Calculated properties

1. Ta atom dissolved interstitially in amorphous Ti₃₅Al₁₅N₅₀, largest-void insertion with ionic relaxation, mean of the per-site values: DFT (r2SCAN) (remark: not checked against measurements; a learned potential made the glass; an estimate, as the glass settled further at some sites) formation energy in the Ta-rich limit (bulk Ta reference) 0.38 eV
2. amorphous SiOₓ with x = 1.5 (modelled as Si44O66), one He atom, at one cell's lowest site, centred 3.01 Å from the nearest atom of the undisturbed glass, closest contact He to O 3.02 Å: PBE0-D3(BJ) on r²SCAN+rVV10 geometries (remark: not checked against measurements; the glass is a bond-switching model) insertion energy (from the gas phase, negative when bound) -0.06 eV
3. Ti₂CN [I4₁/amd], point defect Naᵢ, chemically ordered alloy: PBEsol on r²SCAN geometries (remark: not checked against measurements) Na defect formation energy (reference: elemental bulk Na) 9.99 eV
4. Ti [P6₃/mmc], point defect Ir(Ti): optB86b-vdW on r²SCAN geometries (remark: not checked against measurements) Ir defect formation energy (reference: elemental bulk Ir) -1.24 eV
5. Mo₂C [Pbcn], point defect In(C): DFT (r2SCAN) (remark: not checked against measurements) solution energy of In relative to bulk In and diamond 7.67 eV
6. VN [P-6m2, No. 187], substitutional Ag impurity at the N site, element-rich limits at μ_i = μ_i(pure element) or where a vacancy formation energy reaches zero, other compounds neglected: PBEsol on r²SCAN geometries (remark: not checked against measurements) defect formation energy of dissolved Ag, V-rich chemical potentials, bulk Ag reference 9.30 eV, defect formation energy of dissolved Ag, N-rich chemical potentials, bulk Ag reference 12.06 eV
7. Al₂Pt [Fm-3m], point defect Ta(Pt): DFT (r2SCAN) (remark: not checked against measurements) Ta impurity formation energy, referenced to bulk Ta and bulk Pt 5.25 eV
8. AlRh [Pm-3m], point defect Nb(Rh), rich limits from the elemental reference phases or the onset of spontaneous vacancy formation, neglecting secondary compound phases: RPBE on r²SCAN geometries (remark: not checked against measurements) defect formation energy of dissolved Nb, Rh-rich chemical potentials, bulk Nb reference 2.52 eV, defect formation energy of dissolved Nb, Al-rich chemical potentials, bulk Nb reference 0.94 eV
9. IrO₂ [P4₂/mnm], point defect Be(Ir): optB86b-vdW on r²SCAN geometries (remark: not checked against measurements) Be impurity formation energy, referenced to bulk Be and bulk Ir -2.57 eV
10. Al₃Ru₂ [I4/mmm], point defect Pd(Ru), rich limits from the elemental reference phases or the onset of spontaneous vacancy formation, neglecting secondary compound phases: RPBE on r²SCAN geometries (remark: not checked against measurements) defect formation energy of dissolved Pd, Ru-rich chemical potentials, bulk Pd reference -0.34 eV, defect formation energy of dissolved Pd, Al-rich chemical potentials, bulk Pd reference -2.02 eV
11. Ta₂C [P-3m1], point defect Li(Ta), rich limits from the elemental reference phases or the onset of spontaneous vacancy formation, neglecting secondary compound phases: optB86b-vdW on r²SCAN geometries (remark: not checked against measurements) defect formation energy of dissolved Li, Ta-rich chemical potentials, bulk Li reference 2.98 eV, defect formation energy of dissolved Li, C-rich chemical potentials, bulk Li reference 1.98 eV
12. AlOs [Pm-3m], point defect Ta(Os), rich limits from the elemental reference phases or the onset of spontaneous vacancy formation, neglecting secondary compound phases: PBEsol on r²SCAN geometries (remark: not checked against measurements) defect formation energy of dissolved Ta, Os-rich chemical potentials, bulk Ta reference 0.42 eV, defect formation energy of dissolved Ta, Al-rich chemical potentials, bulk Ta reference -0.29 eV
13. one Ir interstitial in hydrogenated amorphous silicon carbide, a-SiC:H, at 42% H, charge q = +1, EF − E_VBM = Eg/2, mean of the per-cell minimum-energy sites: PBEsol on r²SCAN geometries (remark: not checked against measurements; the glass is a bond-switching model) formation energy in the Ir-rich limit (bulk Ir reference) 1.67 eV, E_sol vs. isolated Ir atom -6.71 eV
14. V2N [P-31m], Be on V's site: optB86b-vdW on r²SCAN geometries (remark: not checked against measurements) Be impurity formation energy, referenced to bulk Be and bulk V 1.79 eV
15. an extra Ir atom in amorphous La2O3, charge 0, mean over cells' lowest sites: DFT (r2SCAN) (remark: not checked against measurements; a learned potential made the glass; charge or spin leaves the guest in some cells; the glass settled further in some cells) formation energy in the Ir-rich limit (bulk Ir reference) 2.13 eV, E_sol vs. isolated Ir atom -4.98 eV
16. ZrB₂ [P6/mmm], point defect Hf(Zr), rich limits from the elemental reference phases or the onset of spontaneous vacancy formation, neglecting secondary compound phases: PBEsol on r²SCAN geometries (remark: not checked against measurements; may not be converged with the cell's size) defect formation energy of dissolved Hf, Zr-rich chemical potentials, bulk Hf reference 0.01 eV, defect formation energy of dissolved Hf, B-rich chemical potentials, bulk Hf reference -3.23 eV
17. Pd₂Si [P-62m], point defect Cᵢ, C incorporated from CH₄ with loss of H₂, at its preferred site coordinated to 2 Si and 3 Pd: DFT (r2SCAN) (remark: not checked against measurements) solution energy without ZPE correction 3.85 eV, ZPE-corrected solution energy 3.27 eV
18. TiSi₂ [Fddd], point defect Y(Ti): optB86b-vdW on r²SCAN geometries (remark: not checked against measurements) Y impurity formation energy, referenced to bulk Y and bulk Ti 1.95 eV
19. Mo₃Si [Pm-3n], point defect Ni(Si): optB86b-vdW on r²SCAN geometries (remark: not checked against measurements) Ni impurity formation energy, referenced to bulk Ni and bulk Si 1.05 eV
20. an extra Co atom in amorphous ZnSnO3, charge +3, Fermi level at mid-gap, mean over cells' lowest sites: HSE06 on r²SCAN geometries (remark: not checked against measurements; a learned potential made the glass) E_sol vs. isolated Co atom -6.04 eV
21. Ni₂Si [Pnma], point defect W(Ni), most favorable crystallographically distinct site, rich conditions limited only by the pure elements or spontaneous vacancies, no other intermetallics or compounds included: RPBE on r²SCAN geometries (remark: not checked against measurements) defect formation energy of dissolved W, Ni-rich chemical potentials, bulk W reference 1.36 eV, defect formation energy of dissolved W, Si-rich chemical potentials, bulk W reference 0.59 eV
22. ZrSi₂ [Cmcm], phosphorus trapped by the silicon vacancy, energetically preferred Si site, 2 Si and 6 Zr around P, vacancy creation energy counted, P supplied by PH₃ giving off H₂, removed Si transferred to its elemental reservoir: r²SCAN+rVV10 on rescaled r²SCAN geometries (remark: not checked against measurements) solution energy without ZPE correction -0.24 eV, energy of solution corrected for zero-point vibrations using r2SCAN frequencies -0.43 eV
23. AlSc [Pm-3m], vanadium atom occupying an Al lattice site, rich limits from the elemental reference phases or the onset of spontaneous vacancy formation, neglecting secondary compound phases: RPBE on r²SCAN geometries (remark: not checked against measurements) defect formation energy of dissolved V, Sc-rich chemical potentials, bulk V reference -0.27 eV, defect formation energy of dissolved V, Al-rich chemical potentials, bulk V reference 0.59 eV
24. TiN [Fm-3m], Cd on N's site: DFT (r2SCAN) (remark: not checked against measurements) defect formation energy of dissolved Cd, chemical potentials set by bulk Cd and N₂ 10.69 eV
25. CoAl [Pm-3m], interstitial Br, most stable site, Br next to 4 Co and 2 Al, Br taken from HBr with release of H2: r²SCAN+rVV10 on rescaled r²SCAN geometries (remark: not checked against measurements; run without spin, though r2SCAN would give the crystal moments; the small cell strains the interstitial, raising its energy) solution energy without ZPE correction 10.93 eV, energy of solution corrected for zero-point vibrations using r2SCAN frequencies 10.96 eV
26. TiSi [Pnma], point defect Ta(Ti): optB86b-vdW on r²SCAN geometries (remark: not checked against measurements) Ta impurity formation energy, referenced to bulk Ta and bulk Ti 0.55 eV
27. an extra Ga atom in amorphous SiO2 with one OH group to six Si, charge +2, Fermi level at mid-gap, mean over cells' lowest sites: r²SCAN+rVV10 on r²SCAN geometries (remark: not checked against measurements; the glass is a bond-switching model) formation energy in the Ga-rich limit (bulk Ga reference) 3.19 eV, E_sol vs. isolated Ga atom 0.16 eV
28. HfB₂ [P6/mmm], point defect Mnᵢ: DFT (r2SCAN) (remark: not checked against measurements; may not be converged with the cell's size; it pushes an atom of B off its site) Mn defect formation energy (reference: elemental bulk Mn) 8.71 eV
29. Ta4N5 [I4/m], interstitial In: optB86b-vdW on r²SCAN geometries (remark: not checked against measurements; it pushes an atom of Ta off its site) In defect formation energy (reference: elemental bulk In) 4.76 eV
30. NbN [P-6m2], chlorine trapped by the nitrogen vacancy, Cl coordinated by 6 Nb and 8 N, vacancy formation energy included, Cl from HCl releasing H₂, removed N referenced to elemental N: PBEsol on rescaled r²SCAN geometries (remark: not checked against measurements) solution energy without ZPE correction 5.24 eV, energy of solution corrected for zero-point vibrations using r2SCAN frequencies 5.27 eV
31. Ti2AlN [P63/mmc], interstitial Sn: DFT (r2SCAN) (remark: not checked against measurements; it pushes an atom of Al off its site) Sn defect formation energy (reference: elemental bulk Sn) 2.16 eV
32. Ta [Im-3m], point defect Zn(Ta): DFT (r2SCAN) (remark: not checked against measurements) Zn defect formation energy (reference: elemental bulk Zn) 0.33 eV